When Cu5Cd2Al in I4/mmm is calculated with DFT (r2SCAN), the density of states within about 0.2 eV of the Fermi level is 0.230 states/eV per atom, the shear modulus (Hill average) is 44.70 GPa, the Young's modulus (Hill average) is 119.3 GPa, the elastic constant C11 is 199.8 GPa, the elastic constant C12 is 47.46 GPa and the elastic constant C13 is 111.1 GPa.